Calculated properties

clean Co(0001) surface, Co atom (bonded to 2 C, and to 4 Co of the surface) of intact adsorbed CoCp2, surface coverage 1.19 nm⁻²; PBEsol ΔSCF on r²SCAN+rVV10 geometries (remark: not checked against measurements; partly dissociated, with a bond stretched by over 18%; at best metastable, as a reacted form is lower; about the mean of a spin-split line; less sure for a transition metal in a compound); core-level Co 2p3/2 binding-energy shift (relative to Co bonded to 7 C in gaseous CoCp(CO)2, after adding the adsorbate-free surface's work function): -3.62 eV